DFT results

- 4H-SiC in P63mc, Sc on Si's site next to interstitial C, 4H polytype, charge 0, spin 1/2, on the quasi-cubic site of Si, about Cs symmetry, nucleus: Sc with 6 C at 2.09 to 2.61 Å, part of the defect, 2.34 Å from the atom with the most spin: PBEsol on HSE06 geometries (remark: not checked against measurements) quadrupole coupling eQVzz/h of ⁴⁵Sc -30.2 MHz
- ferroelectric orthorhombic hafnium(IV) oxide, N substitutional on O adjacent to a Sc substitutional on Hf, charge +1, spin 1/2, on the O site with 3 Hf at a mean 2.10 Å, about C1 symmetry, nucleus: Sc with 6 O at 1.99 to 2.27 Å and 1 N at 2.08 Å, part of the defect, 2.08 Å from the atom with the most spin: DD-PBE0 on HSE06 geometries (remark: not checked against measurements; the electron may be partly the host's own) quadrupole coupling eQVzz/h of ⁴⁵Sc 24.8 MHz